{"compound": "reaction 1.723 W(s) + HCOOH(g) → 0.04255 W17O47(s) + WC(s) + H2(g)", "method": "rev-vdW-DF2", "remark": "not checked against measurements", "reaction energy from total electronic energies [eV]": -2.75, "Gibbs reaction energy at 200 °C, all gases at 1 bar each [eV]": -2.60, "Gibbs reaction energy at 300 °C, all gases at 1 bar each [eV]": -2.52, "Gibbs reaction energy at 400 °C, all gases at 1 bar each [eV]": -2.45}
{"compound": "nickel disilicide", "space_group": "Fm3̄m, cubic", "system": "K in solid solution, element-rich limits at μi = μi(pure element) or where a vacancy formation energy reaches zero, other compounds neglected", "method": "r2SCAN", "remark": "this method missed its lab check", "Ni-rich equilibrium activation enthalpy of diffusion via V_Si, with its most stable site as the zero of energy [eV]": 0.47, "equilibrium activation energy Q for diffusion via Si vacancies in the Si-rich limit, measured from its lowest-energy site [eV]": 0.64}
{"compound": "C2 on the Al/Co-terminated (110) surface of CoAl at an initial I coverage of 3.3 atoms nm⁻²", "system": "periodic surface cell of 0.91 square nanometres", "method": "r2SCAN+rVV10//rev-vdW-DF2", "remark": "the same calculation in rev-vdW-DF2 missed its lab check on clean surfaces; the slab's lower magnetic state isn't used", "ΔEf [CH₄(g)/H₂(g) reference] [eV]": 3.56}
{"compound": "monolayer H-MoTe2 on a polar monolayer of α-In2Se3-type Ga2Te3", "system": "2×2 on √3×√3 cells, rotated by 30°, the polar layer strained to fit, the polar layer's dipole away from H-MoTe2, which lies on its sixfold side", "method": "rev-vdW-DF2 with spin-orbit coupling", "remark": "not checked against measurements; rough, as the gap is nearly or fully closed", "valence band offset (H-MoTe2's edge minus the polar layer's) [eV]": -0.079, "valence band edge of H-MoTe2 relative to the vacuum below the polar layer [eV]": -4.402, "conduction band offset (H-MoTe2's edge minus the polar layer's) [eV]": 0.990, "conduction band edge of H-MoTe2 relative to the vacuum below the polar layer [eV]": -3.371}
{"compound": "ZrSe₂-supported ZrSSe layer (S-Zr-Se bottom to top) in the registry halfway between AbC AcB and AbC BaC", "system": "stacking listed bottom to top, anions in uppercase, layers strained to a common in-plane lattice constant", "method": "rev-vdW-DF2", "remark": "not checked against measurements; sensitive to the choice of valence shells", "stacking energy with respect to AbC AcB [meV per unit cell]": 11.94, "vdW gap d_vdW (atomic plane to atomic plane) [Å]": 3.112}
{"compound": "amorphous In2O3", "system": "In atom (bonded to 5 O and 1 H; to 6 O without the defect; 2.04 Å from the defect) at interstitial H (charge -1; as H on metal; nearest metals In at 1.9 Å, In at 2.0 Å, In at 2.8 Å, In at 3.0 Å and In at 3.3 Å)", "method": "r2SCAN", "remark": "not checked against measurements; a learned potential made the glass; usually not the lowest form at this charge; without the cell's charged background, about 0.2 eV higher per unit of positive charge; with the core hole its sign may differ", "initial-state In 1s core-level binding energy shift relative to the In average in the defect-free film [eV]": -0.16, "change in the atom's initial-state In 1s binding energy on introducing the defect [eV]": 0.08}
{"compound": "hydroxylated α-cristobalite SiO₂(101) with 4.9 single silanols per nm²", "system": "reaction O-W(NtBu)2(NMe2)* + O3 → O-W(NtBu)2(NMeCH2-OOOH)* (oxidant's insertion; following O-H* + W(NtBu)2(NMe2)2 → O-W(NtBu)2(NMe2)* + HNMe2; the grafted W is bonded to one O of the surface), 1.63 nm² simulation cell", "method": "r2SCAN+rVV10", "remark": "not checked against measurements; a higher saddle may lie on the way; a lower path may exist; one determinant describes ozone poorly", "TS energy vs. separated reactants [eV]": -0.30, "activation energy for the back reaction [eV]": 1.75}
{"compound": "gallium(III) phosphide", "system": "O–vacancy complex (OP–VGa), charge 0, spin 1, about C3v symmetry, nucleus: O with 3 Ga at 1.99 Å, part of the defect, 4.25 Å from the atom with the most spin", "method": "DD-PBE0 on HSE06 geometries", "¹⁷O Fermi contact term [MHz]": 0.71, "anisotropic part b of the ¹⁷O hyperfine interaction (A∥ = a_iso + 2b) [MHz]": 0.02, "e²qQ/h for ¹⁷O [MHz]": 7.26, "Voronoi atomic spin population ρ [electrons]": 0.003}
{"compound": "hydroxylated monoclinic HfO₂(1̄11) with terminal and bridging OH densities of 2.3 and 2.3 nm⁻² respectively", "system": "band of the C-C stretch of CH bonded to two C and Ru (mixed with the bend of CH bonded to two C and Ru; the higher in wavenumber of 2 such; 2 modes per cell) at the reacting site after the step O-H* + RuCp2 → O-Ru(C5H5)* + CpH, slab model with a cell area of 1.3 nm²", "method": "r2SCAN+rVV10", "remark": "the product may have lower forms", "avg. bond length (stretching bonds) [Å]": 1.433, "bond-parallel Cartesian force constant k∥ between the two bonded atoms [eV/Å²]": 27.6, "relative contribution of the named vibration to the band [%]": 73}
{"compound": "a-InGaZnO₄ surface, OH coverage 6.9 nm⁻²", "system": "reaction O-Zr(C5H5)(NMe2)2* + H2O → O-Zr(C5H5)(NMe2)(OH)* + HNMe2 (co-reactant's ligand exchange; following O-H* + ZrCp(NMe2)3 → O-Zr(C5H5)(NMe2)2* + HNMe2; the grafted Zr is bonded to two O of the surface), 1.16 nm² simulation cell", "method": "rev-vdW-DF2//r2SCAN+rVV10", "remark": "r2SCAN+rVV10 missed its lab check on barriers; a higher saddle may lie on the way; a lower path may exist; one patch of a glass that a learned potential made; the path ends above the lowest product, and the step's own rise may be far lower; the saddle may be that of another motion", "Ea,overall incl. desorption (largest energy increase from any state to a later one) [eV]": 1.59}
{"compound": "beta-gallia", "system": "Ti–vacancy complex (TiGa–VO), Ga site: 6-fold O coordination, mean distance 2.00 Å, O site: 4-fold Ga coordination, mean distance 2.01 Å, net moment 1 μB (q = +2) and 0 μB (q = +1), metastable geometry for q = +1", "method": "HISS", "remark": "one charge is never the lowest (negative U); it has rearranged away from the named sites; the pair isn't bound at some charges; the carrier changes its orbital on the way; one vibration describes it poorly; the host also self-traps holes; from an extrapolated curve; such barriers missed their lab check, and real ones can be far lower", "Marcus barrier for valence-band hole capture by the +1 charge state [eV]": 0.13}
{"compound": "F-doped amorphous In-Ga-O (one F_O, In:Ga = 1:5)", "system": "site: O, original coordination: 2 Ga (1.84, 1.87 Å) + 1 In (2.09 Å), Fermi level: CBM, reference states: ½F₂ and ½O₂", "method": "HSE06", "remark": "a learned potential made the glass; not checked against measurements; one site in one model; includes a lasting rearrangement of the glass", "energy of formation for charge state +1 [eV]": -0.82}